Calculated properties

Crystal  Symmetry  Method  n (λ = 589 nm, E at 36° to a)  n(589 nm) at 38° from c  Refractive index for 589 nm light polarised parallel to the b-axis
BaGeTe3  C2/m  r2SCAN+rVV10 shifted to the HSE06 gap  3.21  3.44  3.51